First-principles data

- kapellasite (H6Cu3ZnO6Cl2): BEEF-vdW largest spin moment on one atom 0.621 μB
- GdYCuO4 (Cmcm): HISS largest spin moment on one atom 6.920 μB